Simulation summary

Within LAK on r²SCAN geometries, a Ga atom (bonded to 4 O; 3.59 Å from the defect) at an O vacancy (charge 0; the missing O was bonded to 3 In and 1 Zn; nearest metals Zn at 1.6 Å, In at 1.6 Å, In at 2.3 Å, In at 2.5 Å and Ga at 3.6 Å) in amorphous InGaZnO4 (remark: such values missed their lab check; a learned potential made the glass) is found to have a ⁷¹Ga quadrupolar coupling constant C_Q of -12.1 MHz.